## Ti4Nb2Zn3C3 (C2/c)
r²SCAN results
nearest-neighbour Ti–C distance: 2.09 Å
nearest-neighbour Nb–C distance: 2.18 Å
shortest Zn–Zn bond length: 2.73 Å

## Th2OsPt3Si4 (P-4m2)
r²SCAN results
nearest-neighbour Pt–Si distance: 2.43 Å
nearest-neighbour Os–Si distance: 2.47 Å
nearest-neighbour Th–Si distance: 3.19 Å

## RbCu2MnCl8 (P-1)
r2SCAN+U+rVV10 results
nearest-neighbour Cu–Cl distance: 2.29 Å
nearest-neighbour Mn–Cl distance: 2.30 Å
nearest-neighbour Rb–Cl distance: 3.34 Å

## Y$_8$Ir (P$\bar{6}$2m)
r²SCAN results
nearest-neighbour Y–Ir distance: 2.85 Å
shortest Y–Y bond length: 3.40 Å

## C$_6$H$_{20}$CuN$_4$O$_6$ (P$\bar{1}$)
r2SCAN+rVV10 results
nearest-neighbour H–O distance: 0.98 Å
nearest-neighbour N–H distance: 1.02 Å
nearest-neighbour H–C distance: 1.09 Å
nearest-neighbour C–O distance: 1.25 Å
nearest-neighbour N–Cu distance: 2.00 Å

## C$_{10}$H$_{10}$CoN$_4$O$_4$ (P2$_1$/c)
r2SCAN+rVV10 results
nearest-neighbour C–H distance: 1.08 Å
nearest-neighbour C–O distance: 1.26 Å
nearest-neighbour C–N distance: 1.32 Å
nearest-neighbour Co–O distance: 2.09 Å

## A15 Nb3Si (Pm-3n)
r²SCAN results
shortest Nb–Nb bond length: 2.55 Å
nearest-neighbour Nb–Si distance: 2.85 Å

## La$_3$Pt$_4$Al$_2$ (C2/m)
r²SCAN results
nearest-neighbour Pt–Al distance: 2.52 Å
nearest-neighbour La–Pt distance: 2.97 Å